First-principles data

- U2CrN3 [Immm]: PBEsol net magnetic moment 0.27 μB/atom
- SrIrNiZn, (11-20) film, about 8 Å thick, with Co for the outermost Ir: r2SCAN net magnetic moment 0.38 μB/atom
- Mn-Fe-Co compound Mn₃Fe₂Co₂ [R3̄m, rhombohedral], (112̄0) facet, thickness t = 3.6 Å: PBEsol (remark: doubtful) net magnetic moment 1.44 μB/atom
- Ni-Cu compound Ni₇Cu₃ [C2/m, monoclinic], (110) facet, thickness t = 10.1 Å: HSE06 net magnetic moment 0.59 μB/atom
- Mn-Fe-Pt-Ni compound MnFe₃PtNi₃ [P4mm, tetragonal], (110) facet, thickness t = 7.3 Å: PBEsol net magnetic moment 1.82 μB/atom
- Ir-Co compound IrCo₅ [P6̄2m, hexagonal], (101̄0) facet, thickness t = 15.1 Å: r2SCAN net magnetic moment 1.68 μB/atom
- PuCu₂Si₂ (plutonium copper silicide) [I4/mmm, tetragonal], (100) facet, thickness t = 3.9 Å: r2SCAN (remark: not the ground state) net magnetic moment 1.06 μB/atom
- CrPt5, (010) film, about 12 Å thick, with Au for the outermost Pt: PBEsol net magnetic moment 0.53 μB/atom